{"compound": "IrCoPd2As2", "space_group": "Pmn2_1, #31", "system": "nickel on the palladium site (13-fold site), 12.5% Ni substitution", "method": "DFT-PBE", "lattice parameter a [Å]": 3.768, "length of lattice vector b [Å]": 6.596, "unit-cell parameter c [Å]": 7.087, "average bond length at the dopant site (13 nearest neighbors) [Å]": 2.845, "ΔV/V (per-atom volumes) [%]": -1.157}
{"compound": "Sb4Se3Te3", "system": "bismuth on the tellurium site (site 2 of 3) in a sheet, 8.33% Bi substitution", "method": "DFT-PBE", "remark": "doubtful", "WF [eV]": 4.86}